When CHfNTi (space group Pmma, No. 51) is calculated with DFT-r2SCAN, the formation energy is -1.3 eV/atom.